formula & symmetry & method & cell volume per atom [Å3/atom] \\
\hline
Ti$_{2}$MoPt & Fm$\bar{3}$m & DFT (r2SCAN) & 15.3 \\